NaNCO [R-3]
functional: HSE06+D3(BJ)
computed smallest direct gap: 6.449 eV

Ta3N5 [Cmcm], [001], [010] shear strain component = +6.75%
functional: DFT-LDA
computed smallest direct gap: 1.332 eV

Mg2Pb3S3Se2 [Imm2], +2% biaxial strain parallel to (001), zero out-of-plane strain
functional: r²SCAN
computed smallest direct gap: 1.271 eV

Cd5ZnSSe5 [P3m1], biaxial ε_∥ = -3%, (0001) plane
functional: PBE0-1/3
computed smallest direct gap: 2.688 eV